Simulation summary

Crystal, Symmetry, Functional, Result
layered perovskite Nb2LaRbO7, No. 74, r2SCAN, mean Bader charge (Rb) 0.90 e; mean Bader charge (La) 2.18 e; mean Bader charge (Nb) 2.83 e; mean Bader charge (O) -1.25 e
GaIn5Ag, No. 15, r2SCAN, mean Bader charge (Ag) -0.47 e; mean Bader charge (In) 0.14 e; mean Bader charge (Ga) -0.22 e
IrRhCo4, No. 71, r2SCAN, mean Bader charge (Co) 0.29 e; mean Bader charge (Rh) -0.40 e; mean Bader charge (Ir) -0.74 e
VZrAmEuO6, No. 8, r2SCAN+U, mean Bader charge (Eu) 1.77 e; mean Bader charge (Am) 1.89 e; mean Bader charge (Zr) 2.59 e; mean Bader charge (V) 1.98 e; mean Bader charge (O) -1.37 e
GaMnTa, No. 74, r2SCAN, mean Bader charge (Ta) 0.58 e; mean Bader charge (Mn) -0.07 e; mean Bader charge (Ga) -0.51 e
TaYN2, No. 62, r2SCAN, mean Bader charge (Y) 1.88 e; mean Bader charge (Ta) 1.77 e; mean Bader charge (N) -1.83 e
Ba5P2O2, No. 46, r2SCAN+rVV10, mean Bader charge (Ba) 1.36 e; mean Bader charge (P) -1.92 e; mean Bader charge (O) -1.47 e
GaNiCa, No. 62, r2SCAN, mean Bader charge (Ca) 1.32 e; mean Bader charge (Ni) -0.81 e; mean Bader charge (Ga) -0.51 e